Calculated properties

a free-standing (001) film of 6 cation layers cut from monoclinic (P21/c) Hf0.5Zr0.5O2 (Hf and Zr in alternate planes, with 2 × (O replaced by 2 F) on each face per 27 Å² cell) was studied in r2SCAN on r2SCAN+rVV10 geometries (remark: not checked against measurements), where its specific surface energy (mean of both faces, relative to the crystal and free HF and H2O at 0 K) equals -1.10 J m-2, its ΔE vs. bulk m-phase (P21/c) and free HF and H2O at 0 K equals -303.5 meV per cation, its ΔE_bulk of the parent phase relative to the m-phase (P21/c) equals 0.3 meV per cation, its oxygen-to-fluorine substitution energy of the bare film per O replaced by 2 F (reactant HF, byproduct H2O, negative if favorable) equals -2.298 eV and its size of the vacuum-level shift from one face to the other equals 0.02 eV. a free-standing (100) film of 6 cation layers cut from antipolar orthorhombic (Pbca) HfO2 (indexed on a 10.0 × 5.2 × 5.0 Å cell, with 4 H2O taken up on each face per 26 Å² cell) was studied in r2SCAN on r2SCAN+rVV10 geometries (remark: the same calculation in r2SCAN+rVV10 missed its lab check), where its specific surface energy (mean of both faces, relative to the crystal and free H2O at 0 K) equals -0.91 J m-2 and its adsorption energy per H2O relative to the bare film (negative if favorable) equals -1.238 eV.